compound  case  method  remark  energy relative to 0.5 rock-salt CaO + 0.5 wurtzite ZnO [meV per formula unit]
rock-salt CaO supercell with 8 of its 16 Ca atoms replaced by Zn  single SQS, relaxed to zero stress  DFT (LDA)  not checked against measurements  197.2